Simulation summary

## interstitial O near the interface of amorphous SiO2 on amorphous InGaZnO4, 0.4 Å into the amorphous InGaZnO4 from interface 2, bonded to 1 O + 1 Si at charge +1, bonded to 1 Si + 1 Zn at charge -2
TASK results
remark: one site in one model; a metastable level in HSE06; the glass itself may hold the carrier; the defect moves or rebonds away from this site; not converged with the cell's size; the same calculation in HSE06 missed its lab check
Et − Ev (-1/-2), a-InGaZnO4: 0.52 eV